First-principles data

A neutral Sc vacancy in ScAl [I-4] (Sc-rich) was studied in r2SCAN meta-GGA, where its formation enthalpy equals 0.5 eV.
Within r2SCAN+rVV10, a v(Te)[0] center in orthorhombic Sr9Bi2Te6 [Cmcm] (Te-rich) is found to have a formation enthalpy of 4.5 eV.
A v(O)[0] center in perovskite PrGaO3 (O-rich) was studied in r2SCAN meta-GGA, where its formation enthalpy equals 5.7 eV.
A v(O)[0] center in tetragonal Sr3Cu2O6 [I4/mmm] (O-rich) was studied in r2SCAN meta-GGA, where its formation enthalpy equals 1.1 eV.
A v(O)[0] center in rhombohedral Ba4ScHfTa2O12 [R-3m] (O-rich) was studied in r2SCAN meta-GGA, where its formation enthalpy equals 7.0 eV.
Within r2SCAN meta-GGA, a v(Ti)[0] center in tetragonal Ti11Si5 [I422] (Ti-rich) is found to have a formation enthalpy of 0.1 eV.
Within r2SCAN meta-GGA, a v(Se)[0] center in hexagonal Ca4Al2Sb2Se3 [P63/mmc] (Se-rich) is found to have a formation enthalpy of 5.2 eV.
Within r2SCAN+rVV10, a neutral Cd vacancy in AgCuCdGeSe4 [I-4] (Cd-rich) is found to have a formation enthalpy of 1.7 eV.